DFT results

According to HSE06, AgBaI2Br (space group No. 5) (remark: doubtful: it includes the strain energy of another functional's geometry) has a mixing enthalpy with respect to C2/m BaAgI3 and C2/m BaAgBr3 of 10.72 meV per atom.
According to HSE06, Ba2Ag2IBr5 (space group Cm) (remark: doubtful: it includes the strain energy of another functional's geometry) has a mixing enthalpy with respect to C2/m BaAgI3 and C2/m BaAgBr3 of 6.650 meV per atom.